{"formula": "amorphous Si81Al10B9 oxynitride with 75% N", "xc": "r2SCAN+rVV10", "remark": "a learned potential made the glass", "harmonic heat capacity (500 K) [J/(g K)]": 0.980, "harmonic heat capacity (600 K) [J/(g K)]": 1.05}
{"formula": "amorphous Ge29Sb18S53", "xc": "r2SCAN+rVV10", "remark": "a learned potential made the glass", "harmonic heat capacity (500 K) [J/(g K)]": 0.402, "harmonic heat capacity (600 K) [J/(g K)]": 0.406}
{"formula": "amorphous Ga0.79Si0.21O1.6", "xc": "r2SCAN+rVV10", "remark": "a learned potential made the glass", "harmonic heat capacity (500 K) [J/(g K)]": 0.643, "harmonic heat capacity (600 K) [J/(g K)]": 0.671}
{"formula": "amorphous Ti50Al50", "xc": "r2SCAN meta-GGA", "remark": "a learned potential made the glass; some cells are partly ordered", "harmonic heat capacity (500 K) [J/(g K)]": 0.638, "harmonic heat capacity (600 K) [J/(g K)]": 0.646}